Computed values

Calculations on Na at an interstitial site in gallium nitride GaN (charge +1, no free-carrier scattering, averaged over directions) with r2SCAN + T-matrix and Boltzmann transport (remark: this method missed its lab check on dopants that give free carriers; the defect's scattering is probably a little low) yield a phonon thermal conductivity at room temperature and a defect density of 1 × 10¹⁷ cm⁻³ of 240 W/(m K), a 300 K lattice thermal conductivity at a defect density of 1E18 cm-3 of 237 W/(m K), a κ_L at room temperature with 1 × 10¹⁹ defects/cm³ of 214 W/(m K), a lattice thermal conductivity at room temperature for a defect concentration of 1 × 10²⁰ cm⁻³ of 144 W/(m K) and a 300 K lattice thermal conductivity at a defect density of 1E21 cm-3 of 70.4 W/(m K).
With r2SCAN + T-matrix and Boltzmann transport, we obtain for Mg-site Hf in magnesium oxide MgO (charge +1, 1 unpaired electron, no free-carrier scattering) (remark: this method missed its lab check on dopants that give free carriers; the defect's scattering is probably a little low; leaves out scattering by the defect's spin or reorientation) a phonon thermal conductivity at room temperature and a defect density of 1 × 10¹⁷ cm⁻³ of 53.7 W/(m K), a 300 K lattice thermal conductivity at a defect density of 1E18 cm-3 of 53.2 W/(m K), a κ_L at room temperature with 1 × 10¹⁹ defects/cm³ of 49.2 W/(m K), a lattice thermal conductivity at room temperature for a defect concentration of 1 × 10²⁰ cm⁻³ of 33.2 W/(m K) and a 300 K lattice thermal conductivity at a defect density of 1E21 cm-3 of 11.9 W/(m K).
Calculations on Zn-site Cu in zinc oxide ZnO (charge +1, 2 unpaired electrons, no free-carrier scattering, 1e20 defects/cm³, averaged over directions) with HSE06 (partly with r2SCAN force constants) + T-matrix and Boltzmann transport (remark: the same calculation in r2SCAN missed its lab check on dopants that give free carriers; the defect's scattering is probably a little low; leaves out scattering by the defect's spin or reorientation; the change in the bonds probably reaches beyond the atoms calculated; from a small supercell, whose images affect the defect strongly) yield a κ_L (300 K, defect IFC perturbation only) of 36.1 W/(m K).
Calculations on C-site I in 3C-SiC (charge +1, no free-carrier scattering, 1e20 defects/cm³) with r2SCAN + T-matrix and Boltzmann transport (remark: this method missed its lab check on dopants that give free carriers; may not be converged in the phonon mesh) yield a phonon thermal conductivity at room temperature with the defect's mass mismatch but unchanged force constants of 190 W/(m K).
Calculations on B on In's site in wurtzite InN [P63mc] (charge +1, 1 unpaired electron, B relaxed off the site, no free-carrier scattering, 1e20 defects/cm³) with HSE06 (partly with r2SCAN force constants) + T-matrix and Boltzmann transport (remark: the same calculation in r2SCAN missed its lab check on dopants that give free carriers; the defect's scattering is probably a little low; leaves out scattering by the defect's spin or reorientation; from a small supercell, whose images affect the defect strongly) yield a κ_lat perpendicular to c at room temperature of 48.0 W/(m K) and a lattice contribution to the thermal conductivity in the c direction at room temperature of 54.3 W/(m K).
Calculations on Ga-site Gd in monoclinic Ga2O3 (octahedral Ga site, neutral, 1e20 defects/cm³, averaged over directions) with PBEsol (partly with r2SCAN force constants) + T-matrix and Boltzmann transport (remark: the same calculation in r2SCAN missed its lab check) yield a phonon thermal conductivity at room temperature with the defect's mass mismatch but unchanged force constants of 15.2 W/(m K) and a κ_L (300 K, defect IFC perturbation only) of 13.4 W/(m K).
With r2SCAN + T-matrix and Boltzmann transport, we obtain for Al-site Fe in α-Al2O3 (charge +1, 2 unpaired electrons, no free-carrier scattering, 1e20 defects/cm³, averaged over directions) (remark: this method missed its lab check on dopants that give free carriers; the defect's scattering is probably a little low; leaves out scattering by the defect's spin or reorientation; the change in the bonds probably reaches beyond the atoms calculated) a LTC at room temperature with a 20 nm boundary MFP of 12.1 W/(m K), a LTC at room temperature with a 100 nm boundary MFP of 20.1 W/(m K) and a LTC at room temperature with a 1000 nm boundary MFP of 29.8 W/(m K).
Calculations on Al-site Cr in cubic AlP (charge +1, 2 unpaired electrons, no free-carrier scattering, 1e20 defects/cm³) with r2SCAN + T-matrix and Boltzmann transport (remark: this method missed its lab check on dopants that give free carriers; the defect's scattering is probably a little low; leaves out scattering by the defect's spin or reorientation) yield a κ_L (300 K, defect IFC perturbation only) of 81.1 W/(m K).